{"compound": "CsK2AsO4", "space_group": "#121", "method": "r²SCAN+D3(BJ)", "volume [Å3/atom]": 19.7}
{"compound": "ZrNbFe2As2", "space_group": "Pmn21", "method": "PET-OMat-S (machine-learned potential)", "volume [Å3/atom]": 14.7}